C vacancy near the SiO2/4H-SiC interface, with SiO2 on both polar faces, 3.8 Å deep in 4H-SiC from interface 1, SiO2 on the (0001) Si face, 4-fold Si-coordinated site; HSE06 hybrid DFT (remark: one site in one model; this method missed its lab check); thermodynamic transition level ε(+2/+1) relative to the 4H-SiC valence band maximum: 1.39 eV; +2/+1 charge-transition level with respect to the 4H-SiC CBM, positive below it: 1.74 eV; Fermi level above the amorphous SiO2 VBM at which charge states +2 and +1 have equal formation energy: 3.51 eV; energy from the +2/+1 transition level up to the amorphous SiO2 CBM: 3.96 eV; thermodynamic transition level ε(+1/0) relative to the 4H-SiC valence band maximum: 1.59 eV; +1/0 charge-transition level with respect to the 4H-SiC CBM, positive below it: 1.54 eV